Computed values

Q: What does LDA give for ZrAuGe2 [P4/nmm]?
A: The volume is 17 Å³ per atom.